First-principles data

With r²SCAN+U, we obtain for monoclinic titanium tantalum oxide TiTa2O6 [C2/m] an energy of formation of -3.12 eV/atom.